Simulation summary

| formula | space group | case | theory | remark | result |
|---|---|---|---|---|---|
| TaAs | #109 | freestanding 0.59 nm (001) film, non-symmetric slab, 4 layers of atoms, tantalum-terminated upper face decorated with ordered nitrogen adatoms (8.4 nm⁻²), at 300 K, current parallel to the more resistive <100> axis in the film plane | PBEsol + non-self-consistent spin-orbit coupling on rescaled r²SCAN geometries | not checked against measurements | ballistic conductance per width (Fermi level shifted by -0.2 eV) 4.43 G₀/nm; ballistic conductance per width (Fermi level shifted by -0.1 eV) 4.78 G₀/nm; ballistic conductance per width (Fermi level shifted by +0.1 eV) 3.51 G₀/nm; ballistic conductance per width (Fermi level shifted by +0.2 eV) 2.69 G₀/nm |
| the gas-phase insertion MoOCl4 + SiHCl → MoO(SiHCl2)Cl3 | - | - | ωB97M-V//ωB97X-D3(BJ) | this method missed its lab check on transition metals' reaction enthalpies | reaction enthalpy at 298 K -262.3 kJ/mol; Gibbs energy of reaction at 100 °C and 1 bar -201.8 kJ/mol; Gibbs energy of reaction at 200 °C and 1 bar -184.8 kJ/mol; Gibbs energy of reaction at 300 °C and 1 bar -167.9 kJ/mol; Gibbs energy of reaction at 400 °C and 1 bar -151.0 kJ/mol |
| TiO2 (anatase, 12 f.u.) with Ti partially replaced by 4 Zn and 8 Sb | - | minimum-energy configuration among those examined, at zero applied stress | HSE06 on r²SCAN+rVV10 geometries | the same calculation in r2SCAN+rVV10 missed its lab check; these methods wrongly put other TiO2 phases below rutile | energy relative to the rutile phase 296.8 meV per formula unit |
| shorted metal-ferroelectric-metal structure of Pca2_1 Hf0.5Zr0.5O2(001) with W(110) as top and bottom electrodes | - | 8 cation planes thick, ordered alloy, bcc W strained to fit the film, abrupt single-domain model, polarization counted from cubic fluorite, with Ta in place of the metal of the electrode's first plane at its top interface, polarized toward the top interface, at the interface that the polarization points away from | r²SCAN+rVV10 | not checked against measurements | areal density of contacts from the film's O to the electrode's W 18.9 per nm²; shortest length of contacts from the film's O to the electrode's W 2.07 Å; mean length of contacts from the film's O to the electrode's W 2.18 Å; areal density of contacts from the film's Zr to the electrode's W 13.9 per nm²; shortest length of contacts from the film's Zr to the electrode's W 2.93 Å; mean length of contacts from the film's Zr to the electrode's W 3.40 Å |
| bare Ru(0001) slab | - | N atom (bonded to 2 C and Si; one of 2 alike) of intact adsorbed SiH2(NEt2)2, adsorption density 0.63 nm⁻² | PBEsol ΔSCF on r²SCAN+rVV10 geometries | not checked against measurements; at best metastable, as a reacted form is lower | core-level N 1s binding-energy shift (relative to N bonded to 2 C and Si in gaseous SiH2(NEt2)2, after adding the adsorbate-free surface's work function) -0.15 eV |
| monoclinic HfO2 | P21/c | La on Hf's site next to interstitial Cu, charge -1, spin 1/2, about C1 symmetry, nucleus: Hf with 7 O at 2.08 to 2.25 Å and 1 Cu at 2.59 Å, 2.59 Å from the atom with the most spin | DD-PBE0 on HSE06 geometries | this charge is never the stable one | net spin on the atom (in its Voronoi cell) 0.123 electrons |
| BN | #216 | C_N-Si_B associate, charge +1, spin 1/2, about C3v symmetry, nucleus: B with 4 N at 1.56 Å, 2.83 Å from the atom with the most spin, mean of 3 alike | DD-PBE0 on HSE06 geometries | probably depends on the cell's size | isotropic ¹¹B hyperfine coupling a -4.94 MHz; axial ¹¹B hyperfine coupling b (A∥ = a + 2b) 0.39 MHz; quadrupole coupling eQVzz/h of ¹¹B 0.04 MHz; net spin on the atom (in its Voronoi cell) -0.003 electrons |
| polar orthorhombic (Pca21) HfO2 with Sc on 6.25% of the cation sites and compensating vacancies on 1.56% of the O sites | - | (001) film at 0% biaxial strain, one quasi-random Hf30Sc2O63 cell, uniform polarization reversal with oxygen crossing the cation planes, through Pbcm | HSE06 on r²SCAN+rVV10 geometries | not checked against measurements | switching barrier 194.9 meV per formula unit |
| amorphous Ga-Zn oxide (Ga:Zn = 5:1) | - | Ga atom (bonded to 4 O and 1 H; to 4 O without the defect; 1.75 Å from the defect) at an O vacancy holding two H (charge 0; as two H on metals; the missing O was bonded to 3 Ga; nearest metals Ga at 1.7 Å, Ga at 1.9 Å, Ga at 2.3 Å, Ga at 3.3 Å and Ga at 3.4 Å) | DFT-r2SCAN | such values missed their lab check; a learned potential made the glass | quadrupole coupling C_Q of ⁷¹Ga -18.6 MHz; field-gradient asymmetry η 0.38 |
| hydroxylated α-Al2O3(0001) termination with 15.3 μ-OH/nm² | - | O atom (in a molecule with no bond to the surface; bonded to H and C; accepting 2 H bonds from O, donating an H bond to O) of intact adsorbed BuOH, adsorption density 0.73 nm⁻² | r²SCAN ΔSCF on r²SCAN+rVV10 geometries | not checked against measurements | core-level O 1s binding-energy shift (relative to O bonded to H and C in gaseous BuOH) -1.93 eV; initial-state part of the O 1s shift (relative to O bonded to H and C in gaseous BuOH) -0.49 eV; final-state (screening) part of the O 1s shift (relative to O bonded to H and C in gaseous BuOH) -1.44 eV |
| amorphous phase of TiSi2O6 | - | one CO2 molecule, at one cell's bottleneck, in a ring of 2 Ti, 4 Si and 6 O atoms, centred 2.3 Å from the nearest atom of the undisturbed glass, closest contact C to O 2.51 Å | PBE0-D3(BJ) on r²SCAN+rVV10 geometries | not checked against measurements; a learned potential made the glass; bonds of the glass change; for the intact gas, which may also react with the glass | barrier to permeation (highest point of the easiest path through the glass, relative to the free gas) 1.02 eV; barrier to diffusion (highest point of the easiest path through the glass, relative to the lowest site) 1.50 eV |
| 4H-SiC | - | Ti_Si-N_i associate, 4H polytype, charge +2, spin 1/2, on the quasi-cubic site of Si, about Cs symmetry, nucleus: Si with 1 N at 1.83 Å and 3 C at 1.83 to 1.88 Å, 1.83 Å from the atom with the most spin | DD-PBE0 on HSE06 geometries | - | net spin on the atom (in its Voronoi cell) 0.001 electrons |
| rearranged fluorinated hex-La2O3(0001) with F, F-substituted at 0.8 O per nm² (2 F per O) | - | surface unit cell of 1.20 nm² | HSE06//r²SCAN+rVV10 | - | shift of the vacuum level from the unmodified surface (against the potential deep in the slab) 0.00 eV |
| monoclinic ZrO2 | - | Ge_Zr-Si_Zr associate, charge -1, spin 1/2, about C1 symmetry, nucleus: Ge with 3 O at 1.82 to 1.87 Å, part of the defect and with the most spin | DD-PBE0 on HSE06 geometries | this charge is never the stable one | quadrupole coupling eQVzz/h of ⁷³Ge 33.1 MHz; net spin on the atom (in its Voronoi cell) 0.474 electrons |
| K on Nb's site in amorphous NbN | - | mean over sites | PBEsol on r²SCAN geometries | not checked against measurements; a learned potential made the glass; only 1 site gave a value; sites were chosen for an easy hop of the host's atom | barrier to hop into a neighbouring Nb vacancy 0.53 eV; activation energy of the vacancy hop relative to Nb's own (barrier difference less binding) -2.11 eV |
| amorphous phase of MgSiO3 | - | one H2O molecule, at one cell's bottleneck, in a ring of 1 Mg, 5 Si and 6 O atoms, centred 1.23 Å from the nearest atom of the undisturbed glass, closest contact H to O 1.51 Å | r²SCAN+rVV10 | a learned potential made the glass; bonds of the glass change; for the intact gas, which may also react with the glass; one of the path's saddles is unconfirmed, so the barrier may be too low; a lower path may be missing | length of the hop over the barrier 2.4 Å; largest net move of an atom of the glass in the hop over the barrier 0.8 Å; barrier of that single hop from its shallower side (at coarser settings) 0.57 eV; barrier of that single hop from its deeper side (at coarser settings) 0.81 eV |
| amorphous In-Ga-Zn-O (In:Ga:Zn = 2:3:1) | - | O atom (bonded to 1 In, 1 Ga and 1 Zn; 3.59 Å from the defect) at an O vacancy holding one H (charge +1; as H on metal; the missing O was bonded to 2 In and 1 Ga; nearest metals Ga at 1.9 Å, In at 1.9 Å, In at 2.5 Å, Ga at 2.9 Å and Zn at 3.0 Å) | HSE06 on r²SCAN geometries | such values missed their lab check; a learned potential made the glass | quadrupole coupling C_Q of ¹⁷O -5.38 MHz |
| antipolar orthorhombic (Pbca) ZrO2 with uncompensated vacancies on 1.56% of the O sites | - | clamped to the polar phase's (111) plane at 0% biaxial strain, in its own lowest orientation, Zr32O63 cell | DFT (LDA) | not checked against measurements | shortest edge of the pseudocubic cell 4.998 Å; middle edge of the pseudocubic cell 5.020 Å; longest edge of the pseudocubic cell 5.213 Å |
| gas-phase reaction Zn(Me-amd)2 → Zn(Me-amd) + Me-amd | - | Me-amd: N,N'-dimethylacetamidinato | a collision-limit estimate on PBE0-D3(BJ) | not checked against measurements | log10 of an upper bound on the high-pressure rate constant in s⁻¹ (200 °C) -17.4; log10 of an upper bound on the high-pressure rate constant in s⁻¹ (300 °C) -10.7; log10 of an upper bound on the high-pressure rate constant in s⁻¹ (400 °C) -6.0 |
| W | #229 | atomic carbon adsorbed on the (110) surface, (5 4 -1) vicinal slab, no reconstruction, steps ∥ [1-11], terraces 11.6 Å across, 1 C/8.2 Å of step, step adsorption with W coordination of 1 (step edge), 1 (terrace) and 2 (step foot) | DFT-PBEsol | converged only to about 0.04 eV | change in the work function from the clean surface's 0.06 eV |
| the reaction SiClF* → SiCl* + F* on Mo/Si-terminated tetragonal MoSi2(110) | - | - | rev-vdW-DF2 | - | F-Si distance in the transition state (breaking bond) 2.33 Å; magnitude of the transition state's imaginary frequency (rigid slab) 204 cm-1; net Bader charge on the adsorbate in the transition state -0.84 e; zero-point correction to the forward barrier -0.03 eV |
| amorphous In-Ga-Zn-O (In:Ga:Zn = 1:3:2) | - | O atom (bonded to 1 In and 2 Ga; 2.81 Å from the defect) at an O vacancy holding one H (charge +1; as H on metal; the missing O was bonded to 3 Ga; nearest metals Ga at 1.8 Å, Ga at 1.8 Å, Ga at 3.3 Å, Ga at 3.4 Å and Ga at 3.4 Å) | HSE06 on r²SCAN geometries | such values missed their lab check; a learned potential made the glass | quadrupole coupling C_Q of ¹⁷O 5.48 MHz |
| c-Si | - | Au_Si-Ga_Si associate, lowest-energy structure taken separately for each charge | DD-r²SCAN | - | relaxation volume (charge +1, Fermi level at the valence band top) 6.3 Å³; relaxation volume (charge +1, Fermi level at the conduction band bottom) 3.5 Å³; slope of the formation energy with tensile biaxial strain in the (001) plane (charge +1, Fermi level at the valence band top, minimum over orientations) -58 meV/%; slope of the formation energy with tensile biaxial strain in the (001) plane (charge +1, Fermi level at the valence band top, maximum over orientations) -30 meV/%; slope of the formation energy with tensile strain under uniaxial stress along [110] (charge +1, Fermi level at the valence band top, minimum over orientations) -55 meV/%; slope of the formation energy with tensile strain under uniaxial stress along [110] (charge +1, Fermi level at the valence band top, maximum over orientations) 0 meV/% |
| Ti | #194 | Fe solute | PBEsol on r²SCAN geometries | the same calculation in r2SCAN missed its lab check on differences between solutes; this route is in doubt | equilibrium activation energy of diffusion by vacancies, from its most stable site 2.77 eV |